Calculated properties

When HfTiS3Se [P1, no. 1] is calculated with rev-vdW-DF2, the mean atomic volume is 21.1 Å³/atom.
When Au4ZnCdSi2Se8 [Pm] is calculated with r²SCAN, the mean atomic volume is 25.2 Å³/atom.